Within r2SCAN+rVV10, an unsupported (-111) nanosheet comprising 5 cationic layers of m-ZrO2 (P21/c) (+1.5% equibiaxial strain, adsorbate-free) (remark: not checked against measurements; the k-mesh can miss a band edge) is found to have a two-surface average ionization energy (IE) of 6.77 eV, an average electron affinity (EA) of the top and bottom surfaces of 2.82 eV and a theoretical electronic band gap (counting any surface states) of 3.95 eV.
a free-standing (100) film of 6 cation layers cut from brookite (Pbca) TiO2 (indexed on a 9.2 × 5.4 × 5.1 Å cell, with 3 H2O taken up on each face per 28 Å² cell) was studied in r2SCAN+rVV10 (remark: the same calculation in HSE06 missed its lab check; some molecules are loosely bound and turn easily; sensitive to the arrangement of H; the k-mesh can miss a band edge), where its E_vac − E_VBM(bulk) averaged over both surfaces equals 6.85 eV.
a freestanding HfO2 membrane with (101) faces and 8 cation layers, derived from the polar oIII polymorph (Pca2_1) (P_s along c, 1 × (Cl⁻ on the + face, H⁺ on the − face) adsorbed per cell of area 36 Å²) was studied in HSE06 on r2SCAN+rVV10 geometries (remark: not checked against measurements; sensitive to the arrangement of H; the k-mesh can miss a band edge), where its ionization potential of the positively poled surface equals 8.05 eV, its ionization energy of the negative polar surface equals 6.55 eV, its P+ surface electron affinity equals 2.93 eV, its E_vac − E_CBM at the negative polar face equals 1.44 eV and its theoretical electronic band gap (counting any surface states) equals 5.12 eV.
Within r2SCAN+rVV10, a free-standing (110)-cut slab of CaF₂-type CeO2 (Fm-3m) containing 8 cation planes (O → NH substitution, 2 per 42 Å² on each side) (remark: not checked against measurements; sensitive to the arrangement of H; the k-mesh can miss a band edge) is found to have a two-surface average ionization energy (IE) of 4.51 eV, an average electron affinity (EA) of the top and bottom surfaces of 3.30 eV and a theoretical electronic band gap (counting any surface states) of 1.21 eV.
Within r2SCAN+rVV10, an unsupported (-101) nanosheet comprising 8 cationic layers of m-Hf0.5Zr0.5O2 (P21/c) (alternating planes of hafnium and zirconium, uptake of 1 H2O per 35 Å² cell on each face) (remark: the same calculation in HSE06 missed its lab check; sensitive to the arrangement of H; the k-mesh can miss a band edge) is found to have an E_vac − E_VBM(bulk) averaged over both surfaces of 6.97 eV.
an unsupported (001) nanosheet comprising 6 cationic layers of m-HfO2 (P21/c) (2×1 cell, bare, doped with 1 Al for Hf and 1 interstitial H per 53 Å² cell, dopants in the outermost cation layer) was studied in one-shot HSE06 on r2SCAN+rVV10 orbitals and geometries (remark: not checked against measurements; the k-mesh can miss a band edge), where its E_vac − E_VBM at the surface closest to the dopants equals 8.11 eV, its ionization energy I of the face farther from the dopants equals 8.17 eV, its EA (surface nearest the dopants) equals 2.71 eV, its electron affinity of the far surface equals 2.78 eV and its theoretical electronic band gap (counting any surface states) equals 5.39 eV.